{"formula": "low-density amorphous InGaZnO4 (5.53 g/cm³)", "case": "O atom (bonded to 1 In, 1 Ga and 1 Zn; 2.67 Å from the defect) at an O vacancy holding one H (charge +1; as H on metal; the missing O was bonded to 1 In, 2 Ga and 1 Zn; nearest metals Ga at 1.7 Å, In at 2.5 Å, Ga at 2.6 Å, Zn at 2.7 Å and Ga at 3.4 Å)", "xc": "HSE06 on r2SCAN geometries", "remark": "such values missed their lab check; a learned potential made the glass", "NQCC C_Q for ¹⁷O [MHz]": 5.31}
{"formula": "monoclinic HfO2", "sg": "P21/c", "case": "interstitial Ru, charge +3, spin 1/2, about Ci symmetry, nucleus: Hf with 7 O at 2.03 to 2.22 Å, 3.0 Å from the atom with the most spin, mean of 2 alike", "xc": "r2SCAN on HSE06 geometries", "remark": "hardly checked against measurements for such a metal; the isotropic part lacks core polarization", "A_iso(¹⁷⁷Hf) [MHz]": 8.21, "axial part (A∥ − A_iso)/2 of the ¹⁷⁷Hf hyperfine tensor [MHz]": 0.44}
{"formula": "antipolar orthorhombic (Pbca) Hf0.5Zr0.5O2 with Ca on 9.38% of the cation sites and compensating vacancies on 4.69% of the O sites", "case": "stress-free, one quasi-random Zr15Hf14Ca3O61 cell", "xc": "GGA-PBEsol", "remark": "not checked against measurements", "short lattice constant of the pseudocubic cell [angstrom]": 5.063, "intermediate pseudo-cubic cell parameter [angstrom]": 5.121, "largest of the three pseudocubic cell lengths [angstrom]": 5.191}
{"formula": "the reaction MoOCl4* → MoOCl3* + Cl* on Mo(110) precovered with 5.3 O per nm²", "case": "1.12 nm² cell", "xc": "harmonic transition-state theory on rev-vdW-DF2", "remark": "this method missed its lab check on clean surfaces' barriers; the layer rearranges into a higher form than its reference, and a lower one may exist", "log10(reaction probability per collision from the gas) at 300 °C, site blocking by the layer ignored": 0.0}
{"formula": "the gas-phase reaction SnH3(NEtMe) → SnH3(NHMe) + C2H4", "xc": "CCSD(T)//PBE0-D3(BJ)", "remark": "not checked against measurements", "one-step enthalpy of the transition state relative to the reactants at 298 K [kJ mol⁻¹]": 257.9}
{"formula": "clean Si(001)-2×1", "case": "band of the wag of SiH2 bonded to Si (mixed with the wag of H bonded to two Si; one mode per cell) at the reacting site after the step Si2H6(g) → Si2H5* + H* (at the two atoms of one dimer (bare Si and bare Ge)), 2.4 nm² cell", "xc": "r2SCAN+rVV10", "remark": "not checked against measurements; this method's intensities are noisy on Si and Ge, and weak ones by twofold or more; the product may have lower forms", "IR band intensity per simulation cell (electric field along the surface normal) [km/mol]": 26}
{"formula": "amorphous Si3N4 surface with 4.3 NH2 and 4.3 NH groups per nm²", "case": "Mo atom (in C6MoO6; bonded to 6 C) of reacted Mo(CO)6 (turned into C6H2MoNO6 (with NH2 from the slab, on Si)), adsorbate coverage of 0.86 per nm²", "xc": "r2SCAN ΔSCF on r2SCAN+rVV10 geometries", "remark": "not checked against measurements; one small patch, and a learned potential made the glass; the surface is metastable, as it has a lower form; other products may be lower; less sure for a transition metal in a compound", "core-level Mo 3d5/2 binding-energy shift (relative to Mo bonded to 6 C in gaseous hexacarbonylmolybdenum) [eV]": -2.77, "initial-state part of the Mo 3d5/2 shift (relative to Mo bonded to 6 C in gaseous hexacarbonylmolybdenum) [eV]": -1.85, "final-state (screening) part of the Mo 3d5/2 shift (relative to Mo bonded to 6 C in gaseous hexacarbonylmolybdenum) [eV]": -0.92}
{"formula": "bare W(110)", "case": "reaction [C2H3O2]* + MoCl5 → Cl* + [C2H3O2]MoCl4* at a full inhibitor layer of acetic acid (bound by AcOH → C2H3O2* + ½ H2; 7.4 per nm²), less one molecule per cell,, 1.48 nm² cell, gas at 10 Pa", "xc": "transition-state theory on r2SCAN+rVV10", "remark": "not checked against measurements; an upper limit; each molecule is taken to wait as the bound ion; from a constrained structure, not a true saddle; the adsorbed precursor is ionized, so this holds only at about one per cell; the final products' energy is unknown; the true top may be higher; with estimated vibrations", "log10 of the net turnover frequency in s⁻¹ at 250 °C, neglecting competing reactions": -16.5, "log10 of the net turnover frequency in s⁻¹ at 400 °C, neglecting competing reactions": -10.3, "log10 of the net turnover frequency in s⁻¹ at 550 °C, neglecting competing reactions": -7.4}
{"formula": "fluorinated wz-ZnO(10-10), 11.9 F nm⁻²", "case": "top Zn atom (originally bonded to 4 F and 1 O) carrying 2 hfac (the surface has 2 F fewer), surface area of 1.34 nm² per cell", "xc": "r2SCAN+rVV10", "remark": "the surface is metastable, as it has a lower form", "Bader charge of the Zn atom [e]": 1.46, "total Bader charge of the ligands [e]": -1.50, "outward shift of the Zn atom [angstrom]": 0.11, "minimum Zn-surface bond length [angstrom]": 2.04, "number of surface atoms still bonded to the Zn atom": 3}
{"formula": "ring-opening step cyclo[CCCCH(O)CH]* -> CCHCH(O)CC* on the Ru(10-15) surface", "xc": "RPBE//rev-vdW-DF2", "remark": "not checked against measurements", "reaction energy E_rxn, non-interacting separate adsorbates [eV]": -0.62}
{"formula": "4H-SiC", "case": "carbon-site zinc (ZnC), lattice site of multiplicity 2 and Wyckoff letter b, bonded to 4 Si, bond lengths averaging 1.88 Å", "xc": "HSE", "remark": "a charge may not be stable; the host's gap may be too narrow", "(4+/3+) transition level above the valence band [eV]": 0.40, "(4+/3+) transition level below the conduction band [eV]": 2.74, "(3+/2+) triple donor level above the valence band [eV]": 0.59, "(3+/2+) triple donor level below the conduction band [eV]": 2.55}
{"formula": "Ge-O scission intermediate (GeO2 model cluster: Ge(OH)3-OGe(OH)3, etchant: F⁻, solvent: water)", "case": "3 further explicit waters, etchant at 1 mol/L, associative path; at this point: adduct", "xc": "ωB97M-V/SMD//B3LYP-D4", "Wiberg index of the scissile Ge–O bond to the leaving group": 0.57, "IAO atomic charge at the Ge centre [e]": 1.76, "leaving-oxygen IAO charge [e]": -0.94, "Wiberg bond index (WBI) for the new Ge-F bond": 0.46}
{"formula": "gaseous trimethylaluminium dimer (Al2Me6)", "case": "Al atom (bonded to 4 C; one of 2 alike), gas phase, single molecule", "xc": "PBEsol ΔSCF on r2SCAN+rVV10 geometries", "remark": "its lab check passed, but lacked some of these elements", "XPS chemical shift of Al 2p3/2 vs. Al bonded to 3 Cl in AlCl3(g) [eV]": -3.56}
{"formula": "isolated system of two neutral mercury atoms", "case": "lowest electronic state found, interaction energy divided by the bare nuclear Coulomb repulsion", "xc": "scalar-relativistic r2SCAN", "remark": "not checked against measurements", "interatomic screening function at 1.6 Å separation": 0.000579, "interatomic screening function at 1.8 Å separation": 0.000281, "interatomic screening function at 2 Å separation": 0.000133, "interatomic screening function at 2.2 Å separation": 6.02e-05, "interatomic screening function at 2.4 Å separation": 2.55e-05, "interatomic screening function at 2.6 Å separation": 9.21e-06}
{"formula": "the gas-phase dissociative electron attachment e⁻ + TiCl3(NHMe) → TiCl2(NHMe)⁻ + Cl", "xc": "CCSD(T)//ωB97X-D3(BJ)", "remark": "not checked against measurements; some of this molecule's thresholds have a large triples correction", "thermochemical threshold Eth(0 K) [eV]": 3.17}
{"formula": "amorphous SiO2 with 4.1 OH per nm²", "case": "reaction MoOF4 → MoOF3* + F* at a full inhibitor layer of acetic acid (bound by AcOH + OH* → C2H3O2* + H2O; 3.4 per nm²), less one molecule per cell,, 1.45 nm² cell", "xc": "ωB97M-V//r2SCAN+rVV10", "remark": "not checked against measurements; one patch of a glass that a learned potential made; the slab has a lower form", "ETS relative to the separated reactants [eV]": 0.43, "ΔE‡ (from the adsorbed state) [eV]": 1.49, "transition-state destabilization by the inhibitor (positive if raised), inhibited minus uninhibited surface at their respective best sites [eV]": 0.66, "reaction energy to the adsorbed products, relative to the separated reactants [eV]": 0.17}
{"formula": "monoclinic ZrO2", "case": "oxygen-oxygen pair (O_i–O_i), charge +1, spin 1/2, about C1 symmetry, nucleus: O with 1 O at 1.45 Å and 3 Zr at 2.14 to 2.37 Å, part of the defect, 3.83 Å from the atom with the most spin", "xc": "PBEsol on HSE06 geometries", "¹⁷O isotropic hyperfine coupling constant [MHz]": 0.32, "¹⁷O axial hyperfine parameter b with A∥ = a + 2b [MHz]": -0.14, "¹⁷O quadrupole coupling constant [MHz]": -16.4, "Voronoi atomic spin population ρ [electrons]": -0.001}
{"formula": "Ir(111), with a quarter layer of O in fcc hollows (2×2)", "case": "Se atom (bonded to 2 H, and to Ir of the surface) of intact adsorbed H2Se, coverage 0.98 per nm²", "xc": "r2SCAN+rVV10", "bonded Se–H distance [angstrom]": 1.48, "selenium–iridium bond distance to the surface [angstrom]": 2.46, "z coordinate relative to the highest non-hydrogen atom of the slab without adsorbate [angstrom]": 1.3}
{"formula": "gas-phase ion-pair formation e⁻ + ZnMe(OCH2CF3) → ZnMe⁺ + OCH2CF3⁻ + e⁻", "xc": "r2SCAN-D4//ωB97X-D3(BJ)", "remark": "not checked against measurements", "thermochemical threshold Eth(0 K) [eV]": 8.90}
{"formula": "gaseous Pd(PF3)3", "case": "name: tris(trifluorophosphine)palladium", "xc": "binary-encounter-Bethe (BEB) theory on Hartree-Fock orbitals with an ωB97M-V threshold", "remark": "not checked against measurements; Hartree-Fock's electronic state may differ from DFT's", "electron-impact ionisation rate coefficient for Maxwellian electrons at kT = 2 eV [m³/s]": 2.6e-16, "electron-impact ionisation rate coefficient for Maxwellian electrons at kT = 3 eV [m³/s]": 2.1e-15, "electron-impact ionisation rate coefficient for Maxwellian electrons at kT = 5 eV [m³/s]": 1.4e-14, "electron-impact ionisation rate coefficient for Maxwellian electrons at kT = 10 eV [m³/s]": 9.1e-14}
{"formula": "amorphous 1:1:4 indium-gallium-zinc oxide", "case": "hydroxyl's O at interstitial H (charge -1; with two electrons trapped on metals)", "xc": "r²SCAN", "remark": "such values missed their lab check; a learned potential made the glass; most sites may ionize in a larger cell; some sites aren't minima in HSE06; some sites include a lasting rearrangement of the glass; most sites are probably less stable than at charge +1", "absolute value of C_Q(¹⁷O), averaged over 16 sites [MHz]": 5.33, "lowest absolute value of C_Q(¹⁷O) across 16 sites [MHz]": 3.46, "upper end of the range of ¹⁷O C_Q magnitudes across 16 sites [MHz]": 6.74, "standard deviation (1σ) of the magnitude of the ¹⁷O quadrupolar coupling constant C_Q over 16 sites [MHz]": 0.88}
{"formula": "interstitial N at the Σ5 (210)[001] symmetric tilt grain boundary in L12 Al3Sc", "case": "one solute atom per 1.12 nm²", "xc": "GGA-PBEsol", "remark": "not checked against measurements", "ground-state-site segregation energy from an interstitial site in bulk Al3Sc (negative if energetically favourable) [eV]": -0.64}
{"formula": "the gas-phase dissociation VI4⁻ → VI3 + I⁻", "xc": "ωB97M-V//ωB97X-D3(BJ)", "remark": "not checked against measurements; unsure, as CCSD(T) disagrees", "dissociation energy D_0 [eV]": 2.96}
{"formula": "dissociative electron attachment to gas-phase C2F4 yielding CF2⁻ + CF2", "case": "parent molecule: tetrafluoroethylene", "xc": "B2GP-PLYP-D3(BJ)//ωB97X-D3(BJ)", "remark": "not checked against measurements", "thermochemical threshold Eth(0 K) [eV]": 2.74}